r2SCAN+D3(BJ)-ATM run on tetragonal ordered In0.8Ga0.2Sb (I-4m2) (remark: doubtful: it includes the strain energy of another functional's geometry) finished: heat of formation = -0.20 eV per atom
GGA-PBE run on HfSiO4 (P2) (remark: doubtful: it includes the strain energy of another functional's geometry) finished: heat of formation = -2.93 eV per atom; vs expt.: HfSiO4 (hafnon (zircon structure), I41/amd): formation enthalpy = -2050.6 kJ/mol (298 K, drop solution calorimetry)
SevenNet-l3i5 (machine-learned potential) run on trigonal NiCuSeS (P3m1) finished: heat of formation = -0.19 eV per atom
r²SCAN run on VCrBr6, sheet (remark: doubtful: it includes the strain energy of another functional's geometry) finished: heat of formation = -1.23 eV per atom
GGA-PBEsol run on tetragonal NbSiAs (P4/nmm) finished: heat of formation = -0.68 eV per atom
LDA run on rhombohedral yttrium orthoaluminate (R-3c) (remark: doubtful: it includes the strain energy of another functional's geometry) finished: heat of formation = -3.70 eV per atom; vs expt.: YAlO3 (perovskite, Pnma): formation enthalpy = -1813.4 kJ/mol, or -3.7589 eV/atom (298 K)
rev-vdW-DF2 run on GeBiSbTe4 (R3m) finished: heat of formation = -0.14 eV per atom
GGA-PBEsol run on tetragonal Hf2PbSrO6 (I-42m) finished: heat of formation = -3.08 eV per atom
LDA run on Sc3In2AlN6 (C2/m) finished: heat of formation = -1.35 eV per atom
LDA run on cubic ordered Zn0.5Cd0.5In2O4 (F-43m) (remark: doubtful: it includes the strain energy of another functional's geometry) finished: heat of formation = -1.77 eV per atom
r²SCAN run on tetragonal thallium monoselenide finished: heat of formation = -0.38 eV per atom; vs expt.: formation enthalpy = -61.3 kJ/mol (298 K)
GGA-PBE run on monoclinic PbSi2N4 (Cc) finished: heat of formation = -0.07 eV per atom
r2SCAN+rVV10 run on trigonal ordered Ga0.375Al0.625As0.5Sb0.5 (P3m1) (remark: doubtful: it includes the strain energy of another functional's geometry) finished: heat of formation = -0.30 eV per atom
PBE+D3(BJ) run on monoclinic MoW2S3Se3 (Cm), nanosheet, 1L finished: heat of formation = -0.68 eV per atom
GGA-PBE run on Y2Sc6AlGaN10 (P1) (remark: doubtful: it includes the strain energy of another functional's geometry) finished: heat of formation = -1.51 eV per atom
MS2 run on Ti2TaVGe4Si4 (C222) (remark: doubtful: it includes the strain energy of another functional's geometry) finished: heat of formation = -0.37 eV per atom
SevenNet-0 (machine-learned potential) run on MnP-type palladium monogermanide finished: heat of formation = -0.46 eV per atom
PET-OMat-S (machine-learned potential) run on cubic palladium diarsenide (Pa-3) finished: heat of formation = -0.32 eV per atom
PBEsol+D3(BJ) run on rhombohedral cadmium(II) chloride (R-3m) (remark: doubtful: it includes the strain energy of another functional's geometry) finished: heat of formation = -1.18 eV per atom; vs expt.: formation enthalpy = -392 kJ/mol, or -1.35 eV/atom (trigonal)
GGA-PBE run on orthorhombic BiAlNiPd (Pmn21) finished: heat of formation = -0.33 eV per atom
PBE+D3(BJ) run on monoclinic PtSnS4 (P2/m) finished: heat of formation = -0.52 eV per atom
WC run on monoclinic AlGa2BN2P2 (Pm) (remark: doubtful: it includes the strain energy of another functional's geometry) finished: heat of formation = -0.42 eV per atom
r²SCAN run on rhombohedral ordered Mg0.5Zn0.5Si0.5Ge0.5O3 (R3) finished: heat of formation = -2.36 eV per atom
GGA-PBEsol run on tetragonal CuNiCoRu (I-4m2) finished: heat of formation = 0.21 eV per atom